Simulation summary

formula	space group	system	functional	remark	result
Na2ZrSe3	C2/m	Ca substituting for Na (site 1 of 3), 1 in 12	PET-OMat-S (machine-learned potential)	-	substitution energy E_sub -1.36 eV
tetragonal Y₂CaO₂	#139	-	MACE-MPA-0 (machine-learned potential)	doubtful: it relaxed to a cell whose proportions differ from the given one's by over 8%	ΔE_f -2.40 eV atom⁻¹
Pd2Au5Ag2	C2/m	(001) surface, 8.1 Å film	HISS	doubtful	near-Fermi-level density of states (DOS, window half-width ≈ 0.2 eV) 0.179 states/eV per atom
fluorite-type CoSi₂	-	Ni substitutional on Si, site fraction 1/32	HSE06 hybrid DFT	-	near-Fermi-level density of states (DOS, window half-width ≈ 0.4 eV) 0.300 states/eV per atom
tetragonal Ga₂AuRh₄Fe	#123	neutral Rh antisite on the Ga site (next to 4 Fe and 8 Rh), 32 atoms per supercell, pure elements as reference	MACE-MPA-0 (machine-learned potential)	-	formation enthalpy 2.47 eV
tetragonal In₅RuLa	#123	neutral La antisite on the In site (11-fold site), 28-atom host supercell	r2SCAN meta-GGA	-	average nearest-neighbor outward relaxation at the defect site 0.079 angstrom; largest displacement of a host atom 0.190 angstrom
rhombohedral La₂MgGeO₆	#148	Cd substitutional on La, site fraction 1/6	GGA-PBEsol	-	substitution energy E_sub 8.02 eV
monoclinic BaHBr₂	#10	neutral interstitial O atom, 32 atoms per supercell, pure elements as reference	HSE06 hybrid DFT	-	formation enthalpy -2.71 eV
rhombohedral PtTe	#166	Ca substitutional on Pt, dopant: Ca, 12.5%	vdW-DF3-opt2	-	near-Fermi-level density of states (DOS, window half-width ≈ 0.4 eV) 0.523 states/eV per atom
orthorhombic IrMn₂Sc₃Ge₃	#38	-	PET-OMat-S (machine-learned potential)	-	arithmetic mean of the Voigt and Reuss shear moduli 64.59 GPa; VRH Young's modulus 162.6 GPa; Poisson's ratio (Hill) 0.259; longitudinal wave speed c_L in a polycrystal 5.217 km/s; transverse sound velocity v_t of the polycrystalline aggregate 2.976 km/s; Debye temperature from elastic constants 386.3 K
cubic CrNaK₂F₆	#225	neutral F interstitial, 30-atom host supercell	RS-DDH	doubtful	computed largest energy gap near the Fermi level 6.111 eV
orthorhombic BiAgPdNi₅	#38	-	r2SCAN meta-GGA	-	volume 13.5 Å³/atom
SrPtCuZn	R3m	Hg substituting for Zn, 1 in 8	HSE06 hybrid DFT	doubtful	near-Fermi-level density of states (DOS, window half-width ≈ 0.4 eV) 0.317 states/eV per atom
demicheleite-(Cl) (BiSCl)	-	Sb substitutional on S, dopant: Sb, 12.5%	DFT-LDA	-	net spin magnetization integrated over the cell 1 μ_B; largest atomic spin magnetic moment 0.222 μ_B
trigonal Bi₂ZnZr₃Hf₃	#157	Si substitutional on Bi, site fraction 1/12	r2SCAN meta-GGA	-	near-Fermi-level density of states (DOS, window half-width ≈ 0.4 eV) 0.574 states/eV per atom
tetragonal GaCuZrGe	#129	Li substitutional on Cu, site fraction 1/8	DFT-LDA	doubtful: it includes the strain energy of another functional's geometry	substitution energy E_sub -0.20 eV